C4H4N8 in P21/c; r2SCAN + SOC; SOC-induced valence-band spin splitting: 0.00 meV; valence-band linear Rashba/Dresselhaus spin-splitting coefficient: 0.00 eV Å; magnitude of the conduction-band spin splitting: 0.00 meV; spin-splitting parameter α of the conduction band: 0.00 eV Å
monoclinic ordered SnSe1.5S0.5 in No. 6; HSE06; computed E_gap: 1.36 eV
monoclinic H6 I2 Mg1 N2 in No. 12; r2SCAN + SOC; r²SCAN bandgap including SOC: 4.19 eV
triclinic C10H10BrNO3S in No. 2; r2SCAN+rVV10; per-atom electron population of the occupied C(2p) states: 2.8; normalized first moment of the occupied C 2p projected density of states about the VBM: -5.23 eV; per-atom electron population of the occupied H(1s) states: 0.7; normalized first moment of the occupied H 1s projected density of states about the VBM: -5.57 eV; per-atom electron population of the occupied O(2p) states: 4.7; normalized first moment of the occupied O 2p projected density of states about the VBM: -3.83 eV
CaFeOS in P63mc; r²SCAN; compression modulus: 77 GPa
trigonal F10 Fr1 Lu3 in No. 156; r2SCAN shifted to the HSE06 gap; static refractive index n(0): 1.49; electronic dielectric constant: 2.23; refractive index at a wavelength of 589 nm: 1.50; long-wavelength birefringence: 0.000; birefringence value (Δn) at λ = 589 nm: 0.000; V_d: 100
monoclinic Ca2 Cr1 Hf1 O6 in No. 14; r2SCAN+U; elastic constant C46: 4.5 GPa
rhombohedral Ba3 O9 Rh2 Ru1 in No. 160; HSE06; computed E_gap: 1.40 eV